Formula; Symmetry; Case; Functional; Remark; Result
monoclinic Al3BNP3; Cm, No. 8; -1% biaxial strain in the (010) plane; r²SCAN; -; calculated lowest direct band-gap energy E_dir 0.730 eV
NbTa2Ge2Si4; Fmm2; -; PBEsol; -; bulk modulus B_0 179 GPa
tetragonal LiAlSe2 (lithium aluminum diselenide); I-42d, No. 122; -; MACE-MPA-0 (machine-learned potential); -; formation energy from the elements -1.1 eV/atom
orthorhombic AgPSe; Pnma, No. 62; +1.6% biaxial strain in the (001) plane; MACE-MPA-0 (machine-learned potential); -; "strain energy 1.657 meV per atom; avg. in-plane stress (+ = tension) 0.706 GPa"
orthorhombic HfTaZr; Imma, No. 74; -; vdW-DF3-opt2; doubtful: it includes the strain energy of another functional's geometry; formation energy from the elements 0.3 eV/atom
Nb2WSi3C6; P3m1; +4.5% shear strain between [11-20] and [0001]; PBEsol; -; "D(E) averaged from about 0.4 eV below to about 0.4 eV above E_F 0.384 states/eV per atom; strain energy 3.630 meV per atom; shear stress component 2.073 GPa"
trigonal KYZnCl6; P312, No. 149; -; BEEF-vdW; without LO-TO splitting; top zone-centre optical mode 258 cm-1
hexagonal Pt2Al3; P6_3/mmc, No. 194; -; LAK; -; V/N 17 Å³ per atom
orthorhombic Lu2ZnGe2; Immm, No. 71; -; HSE06; -; formation energy from the elements -0.7 eV/atom
trigonal RaPb2P2; P-3m1, No. 164; -; PET-MAD-S 1.6 (machine-learned potential); -; "elastic stiffness coefficient c11 47.77 GPa; elastic stiffness coefficient c12 50.46 GPa; elastic stiffness coefficient c13 20.12 GPa; elastic stiffness coefficient c33 42.82 GPa; elastic stiffness coefficient c44 20.91 GPa"
In6GaN7; R3; +1.2% uniaxial strain along [1-100]; GFN1-xTB (tight binding); -; "strain energy 0.680 meV per atom; uniaxial tensile stress (negative in compression) 1.105 GPa"
tetragonal KGdRu2O6; P4/mmm, No. 123; on the lattice of KLaRu2O6; PBEsol; -; "mean nearest-neighbour distance 2.093 Å; mean bond length between the Gd site and its 12 nearest neighbours 2.635 Å"